Computed values

* the gas-phase reaction Cu(EtCp) → Cu + EtCp: PBE0-D3(BJ) shortest Cu-C distance to the leaving ligand in the reactant 2.148 Å, longest Cu-C distance to the leaving ligand in the reactant 2.164 Å, total Wiberg-Mayer bond order to the leaving ligand 0.66, Bader charge on the leaving ligand in the reactant -0.54 e, electronic dissociation energy to unrelaxed fragments 225 kJ/mol
* gas-phase reaction Cu(hfac)(vtms) → Cu(hfac) + SiMe3(vinyl), hfac: hexafluoroacetylacetonato, vtms: vinyltrimethylsilane: PBE0-D3(BJ) shortest Cu-C distance to the leaving ligand in the reactant 1.976 Å, longest Cu-C distance to the leaving ligand in the reactant 1.983 Å, total Wiberg-Mayer bond order to the leaving ligand 0.77, Bader charge on the leaving ligand in the reactant -0.01 e, electronic dissociation energy to unrelaxed fragments 220 kJ/mol